Simulation summary

aqueous conversion of [Ni(C2H4NO2)(H2O)4]⁺ (octahedral, triplet, ligand bound by 1 O on N and 1 carbonyl O, protonated at amide N) to [Ni(C2H4NO2)(H2O)5]⁺ (octahedral, triplet, ligand bound by 1 carbonyl O, protonated at amide N), balanced by liquid water; ligand, in any protonation state: acetohydroxamate | r2SCAN-D4/SMD//B3LYP-D4 with no outer waters (remark: not checked against measurements; a structure keeps a stray imaginary mode) | standard Gibbs free energy change at 25 °C: 24.9 kJ mol⁻¹
complexation of aqueous [Hf(C2O4)(OH)2(H2O)3] by C2H2O4 to form [Hf(C2O4)2(H2O)4] with loss of H2O, ligand, in any protonation state: oxalate | LC-ωPBE-D3(BJ)/SMD//B3LYP-D4 with no outer waters (remark: not checked against measurements, and ωB97M-V/SMD's mean absolute error on binding constants is 8.1 log units) | log K at 25 °C: 11.1